PBEsol run on calcium- and zirconium-codoped wurtzite AlN, with 8.33% and 8.33% of cation sites occupied, respectively, (0001) film, +1% biaxial strain, one Al40Ca4Zr4N48 SQS (remark: the same calculation in r2SCAN+rVV10 missed its lab check) finished: ε∞,⊥ = 5.13, ε∞ parallel to c = 5.40
HSE06 ΔSCF on r²SCAN+rVV10 geometries run on p(2×2) asymmetric-dimer reconstruction of clean Si(100), C atom (in C2H6ClSi; bonded to 3 H and Si; one of 2 alike) of reacted SiMe2Cl2 (split into C2H6ClSi (on Si) and Cl (on Si)), adsorption density 0.85 nm⁻² (remark: not checked against measurements; other products may be lower) finished: core-level C 1s binding-energy shift (relative to C bonded to 3 H and Si in gaseous SiMe2Cl2) = -1.28 eV
LAK run on Ru7B3 (P63mc), r2SCAN structure finished: Sharvin conductance per unit area through the (0001) plane = 0.557 ×10¹⁵ S/m², Sharvin conductance per unit area through the (10-10) plane = 0.442 ×10¹⁵ S/m², Sharvin conductance per unit area through the (11-20) plane = 0.444 ×10¹⁵ S/m², Sharvin conductance per unit area through the (10-11) plane = 0.541 ×10¹⁵ S/m²
r2SCAN run on interstitial O at the Σ7 (321)[-111] symmetric tilt grain boundary in CsCl-type RuAl, 1 solute atom per 1.00 nm² (remark: not checked against measurements; the host has moments that may be an artifact) finished: Rice-Wang change in work of separation per solute atom, solute left in its as-cleaved position (negative if embrittling) = -1.11 eV, change in work of separation per unit area (solute left in its as-cleaved position) = -0.18 J/m^2, bulk-to-free-surface segregation energy of an interstitial solute in RuAl, solute left as cleaved (negative ⇒ segregation favoured) = -2.12 eV